Computed values

Formula  Symmetry  System  observed  Theory  Remark  Result
In2O3  Pbcn, no. 60  biaxially strained by +0.5% in the (001) plane  unstrained In2O3 (Ia-3): band gap 2.6 eV  LDA  -  calculated minimum direct energy gap 0.850 eV
HP3-S2Si  -  -4.5% strain along the [100] axis, no transverse cell relaxation  -  r²SCAN  -  frequency of the lowest Γ-point optical mode (negative values denote imaginary frequencies) 124.6 cm⁻¹
BMgO3Rb  P6_3/mmc, no. 194  -  -  MACE-MPA-0 (machine-learned potential)  without LO-TO splitting  highest phonon wavenumber at q = 0 (without LO–TO splitting) 1054 cm⁻¹
CoRu  R-3m  -  -  PBEsol  not the ground state  ρ 11.16 g cm⁻³; mean distance to the closest neighbouring atom 2.545 Å; lattice constant a 2.581 Å; c-axis lattice parameter 12.38 Å; ⟨d⟩ from the Ru site to its 12 NNs 2.563 Å
Hf3Se8V  -  two-dimensional (2D) nanosheet, -1.6% in-plane biaxial strain  -  PBEsol  doubtful  calculated VBM–CBM gap 0.00 eV
MoNbW  I4mm, no. 107  -  -  PET-OMat-S (machine-learned potential)  -  average volume per atom 16.7 Å³/atom
Ge7Si5  P3m1, no. 156  -  -  PBE  -  lattice constant a 3.978 Å; c-axis lattice parameter 19.48 Å; ρ 4.035 g cm⁻³; mean distance to the closest neighbouring atom 2.420 Å
CO2  P6222  -  -  PBE  -  average electron effective mass 1.25 m_e